Within HSE, Br on Si's site in diamond cubic Si (space group Fd-3m) (charge +2, 1 unpaired electron) (remark: from a small supercell, whose images affect the defect strongly; rough, as an atom is too loosely held to be harmonic) is found to have an on-site force constant of Br (softest direction) of 1.6 eV/Å², an on-site force constant of Br (intermediate direction) of 1.6 eV/Å² and an on-site force constant of Br (stiffest direction) of 2.6 eV/Å².